trigonal HfSnS₄ in No. 156, Nb at the Hf position (Nb_Hf) (site 1 of 2), 1/6 substitution; vdW-DF2; substitution energy: 2.37 eV
tetragonal Ti₄Ru₅Si in No. 123, (101) facet, t_film = 11.9 Å; HSE; computed energy band gap: 0.00 eV
cubic IrSn₂ in No. 225; DFT-LDA; N(E) within ~0.4 eV of EF: 0.431 states/eV per atom
orthorhombic CrPtPdNi in No. 22, neutral Ni-site vacancy (V_Ni), 32-atom host supercell; r²SCAN (remark: doubtful); N(E) within ~0.4 eV of EF: 0.904 states/eV per atom; degree of spin polarisation around EF: -2.87 %; cell spin magnetic moment: 1.049 μB; maximum atom-resolved spin moment: 3.171 μB
cubic Rb₂VMnF₆ in No. 225, neutral F-site vacancy (v_F), 30-atom host supercell; DD-r2SCANH; computed width of the largest electronic gap close to EF: 3.128 eV; computed HOMO-LUMO energy gap ΔEHL: 3.128 eV; cell spin magnetic moment: 5 μB; maximum atom-resolved spin moment: 4.670 μB
Sc3Pt2, (10-10) film, about 12 Å thick, with Ag for the outermost Pt; r²SCAN; computed energy band gap: 0.00 eV
triclinic Pd₅S₂ in No. 2, neutral S-site vacancy (V_S), 28-atom host supercell; GGA-PBEsol; N(E) within ~0.4 eV of EF: 0.634 states/eV per atom
CoSb2-type IrN₂, Y at the Ir position (Y_Ir), 1/12 substitution; RS-DDH; computed width of the largest electronic gap close to EF: 0.337 eV; computed HOMO-LUMO energy gap ΔEHL: 0.337 eV
triclinic CoIr₃Sb₄P₄ in No. 1; r²SCAN (remark: doubtful); me*: 0.43 m₀
monoclinic W₇Mo₅ in No. 12, (100) facet, t_film = 13.3 Å; r²SCAN; N(E) within ~0.2 eV of EF: 0.588 states/eV per atom
VRh6Ga in P4/mmm, neutral Rh vacancy (next to 8 Rh and 4 V), 32-atom cell, from the pure elements; r2SCAN+SOC; formation energy: 2.33 eV
trigonal BaGaGeH in No. 156, neutral H-site vacancy (V_H), vs. pure elements, 36 atoms/cell; MS0 (remark: doubtful: it includes the strain energy of another functional's geometry); formation energy: 0.68 eV
tetragonal Ni₈Pd₂Al₅Ga in No. 139; PET-OMat-S (machine-learned potential); incompressibility: 166 GPa
trigonal LiRhSe₂ in No. 164, (101̄0) facet, t_film = 6.5 Å; r²SCAN; average nearest-neighbor distance ⟨dNN⟩: 2.504 angstrom; vertical distance between the film's topmost and bottommost nuclei: 5.161 angstrom; closest atom–atom distance: 2.450 angstrom
hexagonal YGaO₃ in No. 185, Fe at the Ga position (Fe_Ga), 1/6 substitution; HSE; substitution energy: 0.52 eV
NiCu3 in P-6m2, (11-20) surface, 7.5 Å film; r²SCAN; magnetic moment: 0.11 μB/atom
orthorhombic ZnV₂O₆ in No. 38, (110) facet, t_film = 5.6 Å; r²SCAN; EA: 5.64 eV
Mo₂SSe₂Te, P at the Se position (P_Se) (site 2 of 2) in a sheet, 1/12 substitution; HSE; computed width of the largest electronic gap close to EF: 0.887 eV; computed HOMO-LUMO energy gap ΔEHL: 0.747 eV; cell spin magnetic moment: 1 μB; maximum atom-resolved spin moment: 0.262 μB
orthorhombic MgSc₅Cu₃Ni₃ in No. 44; PET-OMat-S (machine-learned potential); mean atomic volume: 16.2 A^3/atom
Sr5Se4Te in I4/m, (001) surface, 9.4 Å film; GGA-PBEsol; EA: 2.45 eV
LaHI2 in Cmcm; PET-MAD-S 1.6+D3(BJ) (machine-learned potential); mean atomic volume: 29.9 A^3/atom
HfTiB4 in I-4m2, (100) surface, 8.0 Å film; SCAN+rVV10 (remark: doubtful: it includes the strain energy of another functional's geometry); surface energy γ: 4.02 J m-2
thortveitite-type Co₂P₂O₇, (110) facet, t_film = 10.0 Å; r2SCAN+rVV10; magnetic moment: 0.55 μB/atom
monoclinic La₃Au₂As₄ in No. 12, (110) facet, t_film = 7.9 Å; r2SCAN+rVV10; computed energy band gap: 0.00 eV
tetragonal Y₂Pd₅SiGe in No. 99; r²SCAN; N(E) within ~0.4 eV of EF: 0.340 states/eV per atom; Y₂Pd₅Si₂–Y₂Pd₅Ge₂ mixing energy (P4/mmm endmembers as reference): -1.657 meV/atom
Mg6AuGa in I4/mmm, (100) surface, 9.8 Å film; r²SCAN; average nearest-neighbor distance ⟨dNN⟩: 2.881 angstrom; vertical distance between the film's topmost and bottommost nuclei: 7.885 angstrom; closest atom–atom distance: 2.767 angstrom
orthorhombic Mg₃IrCu in No. 63, (110) facet, t_film = 8.6 Å; MVS; computed energy band gap: 0.00 eV
rhombohedral Cs₄BeP₂ in No. 166; MS2; ΔEf: -0.44 eV atom⁻¹
rhombohedral ZnAlPS in No. 160, (112̄0) facet, t_film = 9.6 Å; GGA-PBEsol; EA: 4.18 eV
rhombohedral TiSTe in No. 166, sheet, thickness 1 layer; rVV10; cleavage energy: 0.39 J m-2
orthorhombic Pd₃Au₂Cu₃ in No. 47, Ni at the Pd position (Ni_Pd) (site 2 of 3), 1/12 substitution; r²SCAN; unit-cell parameter a: 3.746 angstrom; unit cell dimension b: 3.914 angstrom; length of lattice vector c: 7.757 angstrom; mean dopant-site bond length (CN = 12): 2.651 angstrom; relative change in volume per atom: -0.977 %
tetragonal In₂GeS in No. 122, (110) facet, t_film = 6.3 Å; HSE; average nearest-neighbor distance ⟨dNN⟩: 2.596 angstrom; vertical distance between the film's topmost and bottommost nuclei: 5.686 angstrom; closest atom–atom distance: 2.529 angstrom